Calculated properties

DFT-r2SCAN run on monoclinic K4NpO2(SO4)2Cl [P2/c] finished: shortest S–O bond length = 1.46 angstrom, shortest Np–O bond length = 1.83 angstrom, shortest K–O bond length = 2.68 angstrom, shortest K–Cl bond length = 3.13 angstrom
r2SCAN+rVV10 run on triclinic Rb2As2Se3S [P1] finished: shortest As–S bond length = 2.17 angstrom, shortest As–Se bond length = 2.36 angstrom, shortest Rb–S bond length = 3.28 angstrom
DFT-r2SCAN run on tetragonal FeCo2GaN [P4/mmm] finished: shortest Co–N bond length = 1.86 angstrom, shortest Fe–N bond length = 1.89 angstrom, shortest Fe–Ga bond length = 2.63 angstrom
DFT-r2SCAN run on trigonal discandium carbide [P-31m] finished: shortest Sc–C bond length = 2.30 angstrom
DFT-r2SCAN run on orthorhombic Na2CaGe [Pmmn] finished: nearest-neighbour Na–Na distance = 2.91 angstrom, shortest Ca–Ge bond length = 3.15 angstrom
r2SCAN+rVV10 run on monoclinic AuRhBr4 [C2/c] finished: shortest Au–Br bond length = 2.40 angstrom, shortest Rh–Br bond length = 2.49 angstrom
DFT-r2SCAN run on monoclinic Ba3Sr4Ca2 [C2/m] finished: nearest-neighbour Ca–Ca distance = 3.93 angstrom, shortest Sr–Ca bond length = 4.00 angstrom, nearest-neighbour Sr–Sr distance = 4.10 angstrom, shortest Ba–Ca bond length = 4.16 angstrom
DFT-r2SCAN run on tetragonal Hf4GaSb [P4/mcc] finished: nearest-neighbour Ga–Ga distance = 2.76 angstrom, nearest-neighbour Sb–Sb distance = 2.76 angstrom, shortest Hf–Ga bond length = 2.82 angstrom
r2SCAN+U run on Fe3Pu(BO3)4 [C2] finished: shortest B–O bond length = 1.37 angstrom, shortest Fe–O bond length = 1.96 angstrom, shortest Pu–O bond length = 2.39 angstrom
r2SCAN+rVV10 run on tetragonal AcSbOS2 [P4/nmm] finished: shortest Sb–S bond length = 2.38 angstrom, shortest Ac–O bond length = 2.44 angstrom
r2SCAN+U run on SrWF5 [C2/c] finished: shortest W–F bond length = 2.04 angstrom, shortest Sr–F bond length = 2.36 angstrom
DFT-r2SCAN run on monoclinic Sr2ZnSn3 [Cm] finished: shortest Zn–Sn bond length = 2.62 angstrom, nearest-neighbour Sn–Sn distance = 2.88 angstrom, shortest Sr–Sn bond length = 3.32 angstrom
DFT-r2SCAN run on VCoPt [Cmcm] finished: shortest V–Co bond length = 2.48 angstrom, shortest Co–Pt bond length = 2.61 angstrom
DFT-r2SCAN run on hexagonal Mg3Ag3Zn2Ga [P-62m] finished: shortest Mg–Zn bond length = 2.72 angstrom, shortest Mg–Ga bond length = 2.76 angstrom, shortest Ag–Zn bond length = 2.86 angstrom
DFT-r2SCAN run on hexagonal Zr3Ni2Zn3 [P-62m] finished: shortest Ni–Zn bond length = 2.65 angstrom, shortest Zr–Ni bond length = 2.65 angstrom
DFT-r2SCAN run on monoclinic Sc2FeCoGa4 [Pm] finished: shortest Co–Ga bond length = 2.45 angstrom, shortest Fe–Ga bond length = 2.47 angstrom, shortest Sc–Co bond length = 2.72 angstrom, shortest Sc–Fe bond length = 2.77 angstrom
r2SCAN+rVV10 run on monoclinic La6FeCl11 [C2/m] finished: shortest La–Fe bond length = 2.40 angstrom, shortest La–Cl bond length = 2.90 angstrom
r2SCAN+rVV10 run on monoclinic Tl2CeSe3 [C2/m] finished: shortest Ce–Se bond length = 2.84 angstrom, shortest Tl–Se bond length = 3.13 angstrom
DFT-r2SCAN run on TiMnFe2 [P4/mmm] finished: shortest Mn–Fe bond length = 2.59 angstrom, shortest Ti–Fe bond length = 2.59 angstrom
DFT-r2SCAN run on tetragonal ScMn4Ge6 [I-42m] finished: shortest Mn–Ge bond length = 2.34 angstrom, shortest Sc–Mn bond length = 3.08 angstrom
DFT-r2SCAN run on cubic BaSr3Ni [Pm-3m] finished: shortest Sr–Ni bond length = 3.05 angstrom, shortest Ba–Sr bond length = 4.31 angstrom
DFT-r2SCAN run on K2GeF6 [P-3m1] finished: shortest Ge–F bond length = 1.81 angstrom, shortest K–F bond length = 2.82 angstrom
r2SCAN+U run on cubic Ba2MgPuO6 [Fm-3m] finished: shortest Pu–O bond length = 2.06 angstrom, shortest Mg–O bond length = 2.11 angstrom, shortest Ba–O bond length = 2.95 angstrom
r2SCAN+rVV10 run on monoclinic C5H5ClN2 [P21/c] finished: shortest H–N bond length = 1.01 angstrom, shortest C–H bond length = 1.08 angstrom, shortest C–N bond length = 1.34 angstrom, nearest-neighbour C–C distance = 1.37 angstrom, shortest C–Cl bond length = 1.74 angstrom